Computed values

Task: estimate the TPSS result for spinel CdGa2O4 (Fd-3m) (remark: doubtful: it includes the strain energy of another functional's geometry).
Answer: heat of formation -1.70 eV/atom
As measured, it has a formation enthalpy of -2.008 eV/atom (298 K).